Computed values

Compound  Symmetry  System  Functional  Remark  Result
monoclinic hafnium oxide  -  S<sub>O</sub>–F<sub>O</sub> complex  HSE06  F_O–S_O(+5) may not be converged; a level of F_O–S_O may be missing  metastable ε(6+/5+) − E<sub>v</sub> 0.23 eV; metastable E<sub>c</sub> − ε(6+/5+) 5.45 eV; metastable ε(5+/4+) − E<sub>v</sub> 1.91 eV; metastable E<sub>c</sub> − ε(5+/4+) 3.77 eV
wurtzite gallium nitride  P6<sub>3</sub>mc, no. 186  V<sub>N</sub>–P<sub>N</sub> complex  HSE06  -  metastable ε(3+/2+) − E<sub>v</sub> 0.47 eV; metastable E<sub>c</sub> − ε(3+/2+) 2.73 eV; metastable ε(2+/+) − E<sub>v</sub> 0.38 eV; metastable E<sub>c</sub> − ε(2+/+) 2.82 eV
wurtzite ZnO  P63mc  F on O's site next to Sn on Zn's site  HSE06  -  metastable ε(3+/2+) − E<sub>v</sub> 1.87 eV; metastable E<sub>c</sub> − ε(3+/2+) 0.66 eV; metastable ε(2+/+) − E<sub>v</sub> 0.98 eV; metastable E<sub>c</sub> − ε(2+/+) 1.55 eV
4H-silicon carbide  -  N<sub>C</sub>–F<sub>C</sub> complex  HSE06  -  metastable ε(3+/2+) − E<sub>v</sub> 0.48 eV; metastable E<sub>c</sub> − ε(3+/2+) 2.66 eV; metastable ε(2+/+) − E<sub>v</sub> 2.47 eV; metastable E<sub>c</sub> − ε(2+/+) 0.67 eV; metastable ε(+/0) − E<sub>v</sub> 1.94 eV; metastable E<sub>c</sub> − ε(+/0) 1.20 eV